Calculated properties

triclinic Ge₂SnSiO₈ (P1, no. 1) (-2.25% biaxial strain in the (001) plane) was studied in GGA-PBEsol, where its atomic volume equals 16.5 Å³ per atom.

Within PET-OMat-S (machine-learned potential), monoclinic IrPt₂NiSi₄ (Pm, no. 6) (-4.5% biaxial strain in the (001) plane) is found to have a total energy per atom referenced to zero strain of 61.67 meV per atom and an average in-plane stress (tensile positive) of -15.77 GPa.

trigonal Ge₅Si₃ (P3m1, no. 156) (+3% biaxial strain in the (0001) plane) was studied in Tersoff (force field), where its atomic volume equals 22.6 Å³ per atom.

Within LDA, hexagonal GaBNP (P6̄m2, no. 187) is found to have a hole effective mass (harmonic mean over directions) of 0.215 m0.

rhombohedral CdHg₄S₅ (R3m, no. 160) was studied in GGA-PBE, where its enthalpy of formation equals -0.27 eV per atom.

rhombohedral KNbSe₃ (R3m, no. 160) (at 4.5 GPa) was studied in r²SCAN, where its ΔV/V equals -8.198 %.

Within GFN1-xTB (tight binding), a freestanding sheet of Zr₂TiS₃Se₃ is found to have a calculated min. direct gap of 0.384 eV.

Within GGA-PBEsol, tetragonal cadmium antimonide (P4/mmm, no. 123) is found to have a density of states within about 0.2 eV of the Fermi energy of 0.466 states/eV per atom.

rhombohedral PbZnSSe (R3m, no. 160) was studied in LDA, where its enthalpy of formation equals -0.47 eV per atom.

CuPt-type InGaP₂ was studied in HSE06@PBE, where its calculated E_gap equals 1.45 eV. In the lab, InGaP2 (R3m) shows a band gap of 1.85 eV (CuPt-ordered, 298 K, ordered alloy, smallest gap observed).

Within r²SCAN, a freestanding sheet of gallium telluride (+6% biaxial strain in its plane) is found to have a total energy per atom referenced to zero strain of 55.80 meV per atom and a mean in-plane 2D stress (positive = tensile) of 3.720 N/m.

Within GGA-PBEsol, tetragonal BaFe₂P₂ (I4/mmm, no. 139) (at 2.5 GPa) is found to have a density of states within about 0.2 eV of the Fermi energy of 0.490 states/eV per atom.

Within GGA-PBEsol, monoclinic Ba₂BiTaO₆ (+0.5% biaxial strain in the (001) plane) is found to have an atomic volume of 15.6 Å³ per atom.

K3NaSe2O8 (P-3m1) (on the lattice of K3NaS2O8) was studied in r²SCAN, where its elastic stiffness constant C33 equals 129.5 GPa, its elastic stiffness constant C44 equals 22.61 GPa, its Voigt-Reuss-Hill Poisson ratio ν_VRH equals 0.272, its longitudinal wave speed cL in a polycrystal equals 5.127 km/s, its S-wave velocity of the polycrystalline material equals 2.868 km/s and its Debye temperature ΘD from the average sound velocity equals 390.2 K.

Within BLYP, trigonal MnZnSe₂ (P3m1, no. 156) (-2.4% biaxial strain in the (11-20) plane) is found to have a largest local magnetic moment (spin contribution) of 4.285 μB, a total energy per atom referenced to zero strain of 7.669 meV per atom and an average in-plane stress (tensile positive) of -1.873 GPa.

Within HSE, trigonal Al₂NP (P3m1, no. 156) (-1.2% biaxial strain in the (0001) plane) is found to have a calculated E_gap of 0.00 eV.

tetragonal CaCoO₂ (P4/mmm, no. 123) (-2% uniaxial strain along [100]) was studied in GGA-PBEsol, where its density of states within about 0.2 eV of the Fermi energy equals 0.727 states/eV per atom, its ⟨vF⟩ equals 2.847 10⁵ m/s, its spin polarization P close to the Fermi level equals -72.76 %, its largest local magnetic moment (spin contribution) equals 1.673 μB, its total energy per atom referenced to zero strain equals 2.808 meV per atom and its tension-positive uniaxial stress equals -4.458 GPa.

trigonal SnReS₂Se₂ (P3m1, no. 156) was studied in r2SCAN+D3(BJ), where its a equals 3.489 Å, its lattice constant c equals 24.47 Å, its mass density equals 6.784 g/cm³, its mean NN distance equals 2.549 Å, its shortest S nearest-neighbour distance equals 2.427 Å and its longest S–X distance (X = first-shell neighbor) equals 2.574 Å.

Within GGA-PBE, ReW2O9 (P-3m1) (-2% uniaxial strain along [11-20]) is found to have a density of states within about 0.4 eV of the Fermi energy of 0.140 states/eV per atom, a total energy per atom referenced to zero strain of 3.890 meV per atom and a tension-positive uniaxial stress of -4.419 GPa.

trigonal HfGeSi₂O₈ (P3m1, no. 156) was studied in r²SCAN, where its atomic volume equals 20.7 Å³ per atom.

Within GGA-PBEsol, orthorhombic NbWMoSi₆ (Fmm2, no. 42) (-0.8% biaxial strain in the (001) plane) is found to have a density of states within about 0.2 eV of the Fermi energy of 0.283 states/eV per atom, a total energy per atom referenced to zero strain of 3.180 meV per atom and an average in-plane stress (tensile positive) of -4.614 GPa.

trigonal Cd₂HgSTe₂ (P3m1, no. 156) was studied in r2SCAN0, where its calculated E_gap equals 1.56 eV.

Within LDA, orthorhombic TiBi₂S₆ (Fdd2, no. 43) (-1.5% biaxial strain in the (001) plane) is found to have an atomic volume of 27.5 Å³ per atom.

Within GGA-PBE, cubic TaNbCo₄ (F4̄3m, no. 216) (spins alternating (001) planes) is found to have a calculated E_gap of 0.00 eV.